Task: estimate the the study of a defect (r2SCAN, against HSE06's band edges) result for Cl in an interstitial position (Cl_i) in kyanite-type Al2GeO5 (P-1).
Answer: defect formation energy for a midgap Fermi level, minimized over the allowed atomic chemical potentials 7.14 eV and Cl_i formation energy (E_F at midgap, elemental Cl reference) 5.94 eV

Task: estimate the GW (G0W0@r2SCAN) result for Ca3 Pb1 S4 (C2/m) (start: r²SCAN).
Answer: theoretical band gap E_g 3.7 eV

Q: What does r2SCAN+D4 give for Al1 H3 Mo3 N8 O1 Si2 (Cm)?
A: The crystal density is 4.84 g/cm^3 and the ΔE vs. competing phases is 20 meV per atom.

Task: estimate the r2SCAN result for Ho3 N4 O1 P1 (I4/mcm).
Answer: crystal density 9.50 g/cm^3 and ΔE vs. competing phases -16 meV per atom

Task: estimate the r2SCAN+rVV10 result for Ge1 K2 Mg1 S4 (Fddd).
Answer: shear modulus of elasticity 9 GPa and Young's modulus E 23 GPa

Q: What does r2SCAN give for Cd1 Ge2 P4 Zn1 (I-4)?
A: The shear modulus of elasticity is 46 GPa and the Young's modulus E is 115 GPa.

Task: estimate the r2SCAN+rVV10 result for B4 F24 H16 Si6 Ti1 (R3).
Answer: E_f -2.0 eV per atom

Task: estimate the PBEsol result for beta-InGaO3.
Answer: theoretical E_g^dir 1.66 eV
In experiments on InGaO3 (C2/m), the band gap is 3.3 eV (β-Ga2O3 type, approximate).

Task: estimate the HSE06 result for F8 In1 Li2 Rh1 (P21212).
Answer: theoretical band gap E_g 3.5 eV

Q: What does r2SCAN give for B2 N2 Sn1 Zr4 (P63mc)?
A: The E_f is -1.3 eV per atom.

Task: estimate the the study of a defect in HSE06 (with r2SCAN+rVV10's lattice and size correction) result for Cl on the S site (ClS) in Al2 S2 Se1 (Cc).
Answer: E_C − E_D for Cl (HSE06) 1.11 eV, defect acceptor ionization energy E_A − E_V calculated with HSE06 2.07 eV and deepest defect energy level above the VBM or below the CBM, whichever is closer (DFT-HSE06) 1.11 eV

Q: What does HSE06 give for Ge2Si3 (P41212)?
A: The theoretical E_g^dir is 2.36 eV and the theoretical band gap in the presence of spin-orbit coupling is 1.87 eV.

Task: estimate the r2SCAN result for a (100)-oriented surface of Ca2 O8 Zr3 (C2/m) (slab: large).
Answer: ΔE_ads of fluorine calculated with this attempt's density functional 1.25 eV

Task: estimate the r2SCAN result for Al1 O6 Te1 Tl1 (P321).
Answer: shear modulus of elasticity 73 GPa and Young's modulus E 192 GPa

Task: estimate the HSE06+D3 result for Cd2 Ge1 S4 (I-42m).
Answer: magnetic moment per atom 0.0 Bohr magnetons per atom

Task: estimate the PBEsol result for SrGeO3 (Ia-3).
Answer: E_f -2.3 eV per atom

Q: What does HSE06 give for La2Sn2O7 pyrochlore?
A: The theoretical E_g^dir is 4.48 eV, the theoretical band gap in the presence of spin-orbit coupling is 4.46 eV, the crystal density is 6.80 g/cm^3 and the ΔE vs. competing phases is -112 meV per atom.
In experiments on it, the optical gap is 3.93 eV (cubic, hydrothermal powder, 13 nm crystallites, from absorption edge, UV-vis diffuse reflectance).

Task: estimate the HSE06+D3 result for Cu3BSe3 (Pnma).
Answer: magnetic moment per atom 0.0 Bohr magnetons per atom

Q: What does HSE06 give for Be1 Cu1 Ga1 Se3 (Cm)?
A: The volume is 20 Å^3/atom.

Q: What does r2SCAN give for RbV4O10 (Cmcm)?
A: The theoretical band gap E_g is 0.0 eV.

Task: estimate the r2SCAN+rVV10 result for a (321)-oriented surface of Fe3 Pt1 (Pm-3n).
Answer: E_vac − E_F 4.3 eV

Q: What does r2SCAN give for a neutral O vacancy in MnTi2O6 (Pnnm) (O-rich)?
A: The E_f is 2.7 eV.

Q: What does r2SCAN give for Sm2BeGa2O7 (P-421m)?
A: The crystal density is 6.25 g/cm^3.

Q: What does RPBE give for the (001) surface of Ba28In24OSe19 (Cm) (remark: relaxed again to a volume 8% larger than its try's)?
A: The H adsorption energy (RPBE) is 0.07 eV.

Task: estimate the r2SCAN result for Ga5 Sc15 Sn4 (Cmcm).
Answer: K_0 76 GPa

Q: What does r2SCAN give for a (100)-oriented surface of Al7 Cu24 Ti1 (Fm-3m)?
A: The E_surf is 1.7 J/m2.

Q: What does r2SCAN give for a (010)-oriented surface of C1 Lu2 N6 Si4 (P21/c)?
A: The E_surf is 1.9 J/m2.

Task: estimate the r2SCAN result for Ag1 C1 Ti2 (P21/m).
Answer: K_0 144 GPa

Q: What does r2SCAN give for a (110)-oriented surface of Hf7 Si8 V9 (P4mm)?
A: The E_surf is 2.5 J/m2.

Task: estimate the r2SCAN+rVV10 result for Ag1 Al3 P2 Te2 (P-4m2).
Answer: volume 25 Å^3/atom

Q: What does r2SCAN+U give for I2 Ni1 O6 (P21)?
A: The maximum local moment m_max is 1.71 μB, the saturation magnetic polarisation J_s is 0.00 T and the energetic preference for ferromagnetism over the lowest-lying alternative ordering is -1 meV per magnetic atom.

Task: estimate the r2SCAN result for Hf4 N5 Zr1 (I4/m).
Answer: crystal density 12.44 g/cm^3, ΔE vs. competing phases 43 meV per atom, energy of cohesion 7.40 eV per atom and DOS at the Fermi level 0.30 per eV per atom